Calculated properties

Crystal & Symmetry & Case & Functional & Remark & Result \\
\hline
hafnium zirconate & Cmmm, no. 65 & interstitial nitrogen & r²SCAN with HSE06 band edges & a lower state may be missing; a charge may not be stable; such peaks were too low in GaN & PL peak position for radiative electron capture by the 0 charge state 1.19 eV \\
cubic cadmium monosulfide & F-43m, no. 216 & cadmium-site chromium & r²SCAN with HSE06 band edges & such peaks were too low in GaN; this method missed its lab check on levels & photoluminescence peak energy for radiative recombination of a valence-band hole with the defect in charge state 0 0.81 eV \\
rhombohedral yttrium oxide fluoride & - & interstitial arsenic & r²SCAN with HSE06 band edges & a lower state may be missing; such peaks were too low in GaN & photoluminescence peak energy for radiative recombination of a valence-band hole with the defect in charge state -1 2.23 eV \\
beta-trisilicon tetranitride & - & interstitial boron & r²SCAN with HSE06 band edges & a lower state may be missing; the guest may have taken a host atom's site; such peaks were too low in GaN & photoluminescence peak energy for radiative recombination of a valence-band hole with the defect in charge state 0 2.44 eV \\
2H-tungsten(IV) sulfide & - & tungsten-site phosphorus & r²SCAN+rVV10 with HSE06 band edges & such peaks were too low in GaN; this method missed its lab check on levels & PL peak position for radiative electron capture by the 0 charge state 1.16 eV \\
2H-WSe2 & P63/mmc & interstitial Ru & r²SCAN+rVV10 with HSE06 band edges & a lower state may be missing; such peaks were too low in GaN & photoluminescence peak energy for radiative recombination of a valence-band hole with the defect in charge state -1 0.82 eV \\
2H-molybdenum(IV) selenide & - & molybdenum-site hafnium & r²SCAN+rVV10 with HSE06 band edges & such peaks were too low in GaN & photoluminescence peak energy for radiative recombination of a valence-band hole with the defect in charge state -2 0.71 eV \\
ferroelectric lithium metatantalate & R3c, no. 161 & oxygen-site fluorine & r²SCAN with HSE06 band edges + a polaron self-interaction correction & such peaks were too low in GaN; this method missed its lab check on levels & photoluminescence peak energy for radiative recombination of a valence-band hole with the defect in charge state 0 4.15 eV \\
rutile germanium(IV) oxide & P4$_{2}$/mnm, no. 136 & germanium-site magnesium & r²SCAN with HSE06 band edges + a polaron self-interaction correction & such peaks were too low in GaN & PL peak position for radiative electron capture by the -1 charge state 1.28 eV \\
ferroelectric orthorhombic hafnium(IV) oxide & - & hafnium-site silicon & r²SCAN with HSE06 band edges & such peaks were too low in GaN & photoluminescence peak energy for radiative recombination of a valence-band hole with the defect in charge state -1 2.70 eV \\
CuAu-I GaAlAs$_{2}$ & - & interstitial zinc, chemically ordered alloy & r²SCAN with HSE06 band edges & a lower state may be missing; a charge may not be stable; such peaks were too low in GaN & photoluminescence peak energy for radiative recombination of a valence-band hole with the defect in charge state +1 0.87 eV \\
rutile SnO2 & P42/mnm & Re on Sn's site & r²SCAN with HSE06 band edges & such peaks were too low in GaN & photoluminescence peak energy for radiative recombination of a valence-band hole with the defect in charge state +1 1.13 eV \\
InAl$_{7}$N$_{8}$ & Cm, no. 8 & interstitial iron, chemically ordered alloy & r²SCAN with HSE06 band edges & a lower state may be missing; such peaks were too low in GaN & photoluminescence peak energy for radiative recombination of a valence-band hole with the defect in charge state 0 2.77 eV \\
fluorite calcium difluoride & - & fluorine-site sulfur & r²SCAN with HSE06 band edges & such peaks were too low in GaN; this method missed its lab check on levels & photoluminescence peak energy for radiative recombination of a valence-band hole with the defect in charge state -1 3.42 eV \\
rhombohedral lanthanum aluminium oxide & R-3c, no. 167 & interstitial titanium & r²SCAN with HSE06 band edges & a lower state may be missing; such peaks were too low in GaN & photoluminescence peak energy for radiative recombination of a valence-band hole with the defect in charge state +2 2.18 eV \\
alpha-quartz silicon(IV) oxide & - & silicon-site gallium & r²SCAN with HSE06 band edges + a polaron self-interaction correction & such peaks were too low in GaN; this method missed its lab check on levels & PL peak position for radiative electron capture by the 0 charge state 3.77 eV \\